Computed values

crystal, case, method, remark, bond length Hf-O [Å], shortest bond length Hf-N [Å], longest bond length Hf-N [Å], shortest bond length Hf-O (to the surface) [Å], longest bond length Hf-O (to the surface) [Å], height above the adsorbate-free surface's top heavy atom [Å]
a-InGaZnO4 functionalized with OH at 6.9 groups/nm², "Hf atom (in C6H17HfN2O; bonded to O and 2 N, and to 3 O of the surface) of the adsorbed product of the step O-Hf(NEtMe)3* + H2O → O-Hf(NEtMe)2(OH)* + HNEtMe (earlier: Hf(NEtMe)4 binds at O-H and loses NEtMe as HNEtMe), surface concentration Γ = 0.86 nm⁻²", r2SCAN+rVV10, "one small patch, and a learned potential made the glass; the surface is metastable, as it has a lower form; the product may have lower forms", 1.94, 2.04, 2.35, 2.13, 2.25, 0.5